When the (01-1) CaMn4O15Si5 surface (space group P-1, No. 2) (top layer a half-occupied layer of O, then Mn (out of MnO), O (out of MnO), a half-occupied layer of O and Si, from the bulk band edges) is calculated with r2SCAN+U, the ionization potential (IP) is 5.92 eV.